An O atom (neighbours Ga at 1.90 Å (which has 3 O), Zn at 1.98 Å (4 O), Zn at 2.02 Å (4 O), In at 2.15 Å (5 O); 2.28 Å from the defect) at an O vacancy (charge +1; the missing O was bonded to 1 In and 2 Ga; nearest metals Ga at 1.5 Å, Ga at 1.7 Å, In at 2.4 Å, In at 3.4 Å and In at 3.7 Å) in non-crystalline InGaZnO$_4$ formed by cooling at 270 kelvin per picosecond was studied in DFT-r2SCAN (remark: not checked against measurements; a learned potential made the glass; this form is never the stable one in HSE06), where its Fermi contact coupling A$_{iso}$ of ¹⁷O equals -53.0 MHz, its ¹⁷O hyperfine principal value (smallest in magnitude) equals -39.3 MHz, its principal ¹⁷O hyperfine coupling constant of intermediate magnitude equals -39.5 MHz and its ¹⁷O hyperfine coupling A$_{zz}$ (largest-magnitude principal value) equals -80.2 MHz.
Within LAK on r2SCAN geometries, an O atom (neighbours Zn at 1.94 Å (which has 4 O), Zn at 1.94 Å (3 O), In at 2.28 Å (5 O), In at 2.35 Å (6 O); 2.55 Å from the defect) at an O vacancy (charge +1; the missing O was bonded to 4 Zn; nearest metals Zn at 1.9 Å, Zn at 1.9 Å, Zn at 2.0 Å, Zn at 2.4 Å and Zn at 3.4 Å) in amorphous InZnO_x (In/Zn = 1/2) (remark: not checked against measurements; a learned potential made the glass; it may ionize in a larger cell; this form is never the stable one in HSE06) is found to have a Fermi contact coupling A$_{iso}$ of ¹⁷O of -48.6 MHz, a ¹⁷O hyperfine principal value (smallest in magnitude) of -39.5 MHz, a principal ¹⁷O hyperfine coupling constant of intermediate magnitude of -39.8 MHz and a ¹⁷O hyperfine coupling A$_{zz}$ (largest-magnitude principal value) of -66.5 MHz.
Within DFT-r2SCAN, an O atom (neighbours Ga at 1.93 Å (which has 4 O), Ga at 1.96 Å (3 O), Zn at 2.20 Å (5 O), In at 2.29 Å (6 O); 2.67 Å from the defect) at an O vacancy (charge +1; the missing O was bonded to 1 In, 1 Ga and 1 Zn; nearest metals Ga at 1.9 Å, Zn at 2.0 Å, In at 2.9 Å, Ga at 3.1 Å and Ga at 3.2 Å) in a-InGaZnO (In:Ga:Zn = 1:2:1) (remark: not checked against measurements; a learned potential made the glass; this form is never the stable one in HSE06) is found to have a Fermi contact coupling A$_{iso}$ of ¹⁷O of -51.1 MHz, a ¹⁷O hyperfine principal value (smallest in magnitude) of -38.4 MHz, a principal ¹⁷O hyperfine coupling constant of intermediate magnitude of -38.4 MHz and a ¹⁷O hyperfine coupling A$_{zz}$ (largest-magnitude principal value) of -76.3 MHz.
Within DFT-r2SCAN, an O atom (neighbours Ga at 1.86 Å (which has 3 O), In at 2.05 Å (6 O), In at 2.26 Å (6 O); 3.06 Å from the defect) at an O vacancy holding two H (charge +1; as H2; the missing O was bonded to 2 In, 1 Ga and 1 Zn; nearest metals Ga at 2.0 Å, Zn at 2.6 Å, In at 2.8 Å, In at 3.1 Å and In at 3.6 Å) in a-InGaZnO (In:Ga:Zn = 3:2:1) (remark: not checked against measurements; a learned potential made the glass; it may ionize in a larger cell; this form is never the stable one in HSE06) is found to have a Fermi contact coupling A$_{iso}$ of ¹⁷O of -73.0 MHz, a ¹⁷O hyperfine principal value (smallest in magnitude) of -63.2 MHz, a principal ¹⁷O hyperfine coupling constant of intermediate magnitude of -63.9 MHz and a ¹⁷O hyperfine coupling A$_{zz}$ (largest-magnitude principal value) of -91.8 MHz.
An O atom (neighbours Zn at 1.97 Å (which has 4 O), Zn at 2.04 Å (4 O), In at 2.11 Å (5 O), Zn at 2.18 Å (4 O); H at 2.18 Å; 2.18 Å from the defect) at interstitial H (charge 0; as H on metal; nearest metals Zn at 1.6 Å, Zn at 1.8 Å, In at 2.7 Å, Zn at 2.9 Å and Zn at 2.9 Å) in amorphous InZnO_x (In/Zn = 1/5) was studied in LAK on r2SCAN geometries (remark: a learned potential made the glass; the structure isn't a minimum in HSE06; this form is never the stable one in HSE06), where its Fermi contact coupling A$_{iso}$ of ¹⁷O equals -52.0 MHz, its ¹⁷O hyperfine principal value (smallest in magnitude) equals -29.0 MHz, its principal ¹⁷O hyperfine coupling constant of intermediate magnitude equals -29.0 MHz and its ¹⁷O hyperfine coupling A$_{zz}$ (largest-magnitude principal value) equals -96.0 MHz.
Within LAK on r2SCAN geometries, an O atom (neighbours Ga at 1.84 Å (which has 5 O), Zn at 2.00 Å (5 O), In at 2.20 Å (5 O), In at 2.20 Å (6 O); 2.96 Å from the defect) at an O vacancy (charge +1; the missing O was bonded to 2 In and 2 Ga; nearest metals In at 2.0 Å, In at 2.4 Å, Ga at 2.4 Å, Ga at 2.7 Å and Zn at 3.1 Å) in a-InGaZnO (In:Ga:Zn = 2:3:1) (remark: not checked against measurements; a learned potential made the glass; it may ionize in a larger cell; this form is never the stable one in HSE06) is found to have a Fermi contact coupling A$_{iso}$ of ¹⁷O of -54.0 MHz, a ¹⁷O hyperfine principal value (smallest in magnitude) of -46.8 MHz, a principal ¹⁷O hyperfine coupling constant of intermediate magnitude of -46.9 MHz and a ¹⁷O hyperfine coupling A$_{zz}$ (largest-magnitude principal value) of -68.3 MHz.
Within LAK on r2SCAN geometries, an O atom (neighbours Ga at 1.81 Å (which has 4 O), Ga at 1.85 Å (4 O), In at 2.15 Å (5 O); 2.57 Å from the defect) at interstitial H (charge 0; as H on metal; nearest metals Ga at 2.2 Å, Ga at 2.9 Å, In at 3.1 Å, Ga at 3.3 Å and Ga at 3.3 Å) in amorphous InGaO_x (In/Ga = 1/5) (remark: a learned potential made the glass; the structure isn't a minimum in HSE06; this form is never the stable one in HSE06) is found to have a Fermi contact coupling A$_{iso}$ of ¹⁷O of -21.6 MHz, a ¹⁷O hyperfine principal value (smallest in magnitude) of -12.7 MHz, a principal ¹⁷O hyperfine coupling constant of intermediate magnitude of -13.0 MHz and a ¹⁷O hyperfine coupling A$_{zz}$ (largest-magnitude principal value) of -39.2 MHz.
An O atom (neighbours Zn at 2.01 Å (which has 4 O), Zn at 2.04 Å (4 O), In at 2.12 Å (5 O), In at 2.26 Å (6 O); H at 2.17 Å; 2.17 Å from the defect) at interstitial H (charge 0; as H on metal; nearest metals Zn at 1.8 Å, In at 2.3 Å, In at 2.8 Å, Zn at 3.0 Å and Ga at 3.1 Å) in a-InGaZnO (In:Ga:Zn = 3:1:2) was studied in HSE06 on r2SCAN geometries (remark: a learned potential made the glass; the structure isn't a minimum in HSE06; this form is never the stable one in HSE06), where its Fermi contact coupling A$_{iso}$ of ¹⁷O equals -57.0 MHz, its ¹⁷O hyperfine principal value (smallest in magnitude) equals -28.0 MHz, its principal ¹⁷O hyperfine coupling constant of intermediate magnitude equals -29.0 MHz and its ¹⁷O hyperfine coupling A$_{zz}$ (largest-magnitude principal value) equals -113 MHz.